Compound	Symmetry	Case	Theory	Remark	Result
Al3YN4	No. 8	Cl incorporated on the N sublattice, an ordered alloy, on the 2a site with 4 Al neighbours at a mean 2.02 Å	r²SCAN	-	shortest Cl–Al bond length, q = +2 2.40 Å; off-centre displacement of the Cl atom at charge +2 0.03 Å
YAG (Al5Y3O12)	No. 230	Cl incorporated on the O sublattice	r²SCAN	this charge state isn't settled	shortest Cl–Al bond length, q = 0 2.15 Å; off-centre displacement of the Cl atom at charge 0 0.21 Å
B3 AlSb	-	Cl incorporated on the Sb sublattice	DD-RSH-CAM	-	shortest Cl–Al bond length, q = +2 2.42 Å; off-centre displacement of the Cl atom at charge +2 0.41 Å; shortest Cl–Al bond length, q = 0 2.39 Å; off-centre displacement of the Cl atom at charge 0 1.10 Å; shortest Cl–Al bond length, q = -2 2.17 Å; off-centre displacement of the Cl atom at charge -2 1.49 Å